Calculated properties

Compound & System & Theory & Remark & Result \\
\hline
Ru(PF3)2 on Al/Ru-terminated RuAl(110) & - & rev-vdW-DF2 & a pose with a barely broken bond is lower; some starts fell apart, so it may be short-lived & shortest bond from adsorbate Ru to surface Ru 2.39 Å; shortest bond from adsorbate Ru to surface Al 2.46 Å; shortest bond from adsorbate P to surface Ru 2.17 Å; longest Ru-P bond length within the adsorbate 2.92 Å; longest F-P bond length within the adsorbate 1.63 Å \\
Ru(dmpd)2 adsorbed on Ru(10-15) precovered with 11.8 H per nm² & 1.69 nm² cell, dmpd: 2,4-dimethylpentadienyl & rev-vdW-DF2 & an adsorbed state may be short-lived & shortest bond from adsorbate Ru to surface Ru 2.78 Å; shortest bond from adsorbate C to surface Ru 2.14 Å; shortest bond from adsorbate H to surface Ru 1.91 Å; longest Ru-C bond length within the adsorbate 2.28 Å; longest C-C bond length within the adsorbate 1.52 Å; C-H bond length within the adsorbate 1.23 Å \\